Calculated properties

DFT-r2SCAN gives SrNiH3 (P63/mmc) an absolute reflectance anisotropy between polarizations at 633 nm of 5 points, an average interband ε_2 from 800 to 2500 nm of 12.1, a ⟨σ_abs⟩/V over the 700–1350 nm band for a small sphere in H₂O of 21.3 μm² per μm³ and a ⟨σ_abs⟩/V over the 400–700 nm band for a small sphere in H₂O of 19.0 μm² per μm³.
DFT-PBEsol predicts that Ca3InO4 (No. 221) (wavelength: 633, thickness: 10) has an absolute reflectance anisotropy between polarizations at 633 nm of 0 points, a ⟨σ_abs⟩/V over the 400–700 nm band for a small sphere in H₂O of 5.2 μm² per μm³, a ⟨σ_abs⟩/V over the 700–1350 nm band for a small sphere in H₂O of 26.1 μm² per μm³ and an average interband ε_2 from 800 to 2500 nm of 0.0.
r²SCAN+rVV10 gives InGaHf2N2Cl2 (No. 147) (wavelength: 633, thickness: 10) an absolute reflectance anisotropy between polarizations at 633 nm of 49 points.
DFT-r2SCAN predicts that Y2HfN3 (No. 12) has an absolute reflectance anisotropy between polarizations at 633 nm of 14 points, an average interband ε_2 from 800 to 2500 nm of 2.5, a ⟨σ_abs⟩/V over the 700–1350 nm band for a small sphere in H₂O of 29.6 μm² per μm³ and a ⟨σ_abs⟩/V over the 400–700 nm band for a small sphere in H₂O of 16.2 μm² per μm³.
DFT-r2SCAN gives Rb2Nb3W3O14F4 (Pmm2) an absolute reflectance anisotropy between polarizations at 633 nm of 22 points.
DFT-r2SCAN predicts that Ca2RhO4 (No. 64) has an absolute reflectance anisotropy between polarizations at 633 nm of 6 points, an average interband ε_2 from 800 to 2500 nm of 0.5, a ⟨σ_abs⟩/V over the 700–1350 nm band for a small sphere in H₂O of 7.3 μm² per μm³ and a ⟨σ_abs⟩/V over the 400–700 nm band for a small sphere in H₂O of 15.3 μm² per μm³.
DFT-r2SCAN predicts that Hf3N4H (No. 99) has an absolute reflectance anisotropy between polarizations at 633 nm of 1 points, an average interband ε_2 from 800 to 2500 nm of 0.9, a ⟨σ_abs⟩/V over the 700–1350 nm band for a small sphere in H₂O of 32.0 μm² per μm³ and a ⟨σ_abs⟩/V over the 400–700 nm band for a small sphere in H₂O of 8.4 μm² per μm³.
DFT-r2SCAN gives MgHf2ZrN4 (No. 123) an absolute reflectance anisotropy between polarizations at 633 nm of 13 points, an average interband ε_2 from 800 to 2500 nm of 0.5, a ⟨σ_abs⟩/V over the 700–1350 nm band for a small sphere in H₂O of 6.4 μm² per μm³ and a ⟨σ_abs⟩/V over the 400–700 nm band for a small sphere in H₂O of 44.0 μm² per μm³.
DFT-r2SCAN gives Li4NbO4 (No. 13) (wavelength: 633, thickness: 10) an absolute reflectance anisotropy between polarizations at 633 nm of 12 points, a ⟨σ_abs⟩/V over the 400–700 nm band for a small sphere in H₂O of 3.4 μm² per μm³, a ⟨σ_abs⟩/V over the 700–1350 nm band for a small sphere in H₂O of 27.3 μm² per μm³ and an average interband ε_2 from 800 to 2500 nm of 8.1.
DFT-r2SCAN gives MgSc3Ti9N14 (No. 146) an absolute reflectance anisotropy between polarizations at 633 nm of 1 points, an average interband ε_2 from 800 to 2500 nm of 13.3, a ⟨σ_abs⟩/V over the 700–1350 nm band for a small sphere in H₂O of 18.5 μm² per μm³ and a ⟨σ_abs⟩/V over the 400–700 nm band for a small sphere in H₂O of 12.3 μm² per μm³.
DFT-PBEsol gives CuZnSe2 (R3m) (wavelength: 633, thickness: 10) an absolute reflectance anisotropy between polarizations at 633 nm of 33 points, a ⟨σ_abs⟩/V over the 400–700 nm band for a small sphere in H₂O of 10.6 μm² per μm³, a ⟨σ_abs⟩/V over the 700–1350 nm band for a small sphere in H₂O of 24.2 μm² per μm³ and an average interband ε_2 from 800 to 2500 nm of 12.9.
DFT-r2SCAN gives K14Cu30Au15 (No. 123) (wavelength: 633, thickness: 10) an absolute reflectance anisotropy between polarizations at 633 nm of 1 points and a CIELAB a* − b* of 7.0.